Computed values

According to r²SCAN+DMFT at 600 K with a fixed double counting, paramagnetic, with an assumed rate for phonons, τ-manganese aluminum has a DMFT resistivity in the paramagnetic state at 600 K of 145 μΩ cm and a DMFT thermopower in the paramagnetic state at 600 K of 0.0 μV K⁻¹.